First-principles data

PBEsol run on Ni3CuPt2 in C2/m finished: ΔH_mix relative to NiPt (R-3m) and NiCu (R-3m) = 11.57 meV atom⁻¹, Voigt-Reuss-Hill Poisson ratio ν_VRH = 0.335, isotropic aggregate VP = 4.952 km s⁻¹, transverse elastic wave velocity in the polycrystal = 2.464 km s⁻¹, θD from the mean sound velocity = 356.4 K